Simulation summary

Compound & Symmetry & Functional & Formation energy [eV/atom] \\
\hline
InCdSr & P6$_{3}$/mmc & r2SCAN & -0.5 \\
SnCaF$_{6}$ & R$\bar{3}$ & PBE & -3.1 \\
NbGdC$_{2}$ & P6$_{3}$/mmc & r2SCAN & -0.4 \\
Li2CuSb & P63/mmc & r2SCAN+rVV10 & -0.5 \\
As$_{3}$NS$_{3}$ & R3m & r2SCAN+D4 & 0.1 \\
AlMgNaI$_{6}$ & P$\bar{1}$ & r2SCAN & -1.1 \\
Mn2Ni4AlSb & P4/mmm & r2SCAN & -0.3 \\
ilmenite-type MgSnO3 & R-3 & r2SCAN & -2.3 \\
Li2MnO2 & P-3m1 & r2SCAN & -1.9 \\
copper hydroxide fluoride (Cu(OH)F) & Cc & r2SCAN & -1.2 \\
MnCrO$_{4}$H & Pc & r2SCAN+U & -1.9 \\
CsVF3 & Pm-3m & HSE06 & -3.1 \\